Simulation summary

At the PBEsol on HSE06 geometries level, a Si(i) center in Si (charge +1, spin 1/2, about C3v symmetry, nucleus: Si with 4 Si at 2.35 to 2.38 Å, 3.06 Å from the atom with the most spin, mean of 3 alike) (remark: this charge is never the stable one) shows a ∫(ρ↑ − ρ↓) dV over the atom's Voronoi cell of 0.021 electrons.